First-principles data

LaC [I4/mmm] by DFT-r2SCAN → energy of formation 0.24 eV per atom
W2Tc3Al [P4/mmm] by DFT-r2SCAN → energy of formation -0.27 eV per atom